Within DFT (r2SCAN), the (110) La$_6$ZnSnN$_2$ surface (#225) is found to have a surface energy of 0.99 J/m2. the (0001) SrNi$_7$Al$_8$ surface (#166) (no spin) was studied in DFT (r2SCAN), where its surface energy equals 0.93 J/m2. Within r2SCAN+rVV10, the (100) CdSnBi$_2$ surface (#122) is found to have a surface energy of 0.49 J/m2. Within DFT (r2SCAN), the (102) Ti$_2$FeCo$_5$ surface (#123) is found to have a surface energy of 2.58 J/m2. the (10$\bar{1}$1) Hf$_2$InN surface (#194) was studied in DFT (r2SCAN), where its surface energy equals 1.60 J/m2. Within DFT (r2SCAN), the (211) HfZrC surface (#216) is found to have a surface energy of 2.42 J/m2. the (0001) YRh$_2$ surface (#194) was studied in DFT (r2SCAN), where its surface energy equals 1.86 J/m2. Within r2SCAN+rVV10, the (001) Ca$_9$Bi$_2$Te$_6$ surface (#36) (remark: may be polar) is found to have a surface energy of 0.65 J/m2. Within DFT (r2SCAN), the (010) InAlF$_4$ surface (#9) is found to have a surface energy of 0.47 J/m2. The (0001) surface of α-Hg (R-3m) was studied in r2SCAN+rVV10, where its surface energy equals 0.63 J/m2. Within r2SCAN+rVV10, the (2$\bar{1}$$\bar{1}$3) EuBi$_6$Ge$_5$Te$_{15}$ surface (#157) is found to have a surface energy of 0.39 J/m2. the (101) Pb$_3$SnTe$_4$ surface (#25) was studied in r2SCAN+rVV10, where its surface energy equals 0.35 J/m2.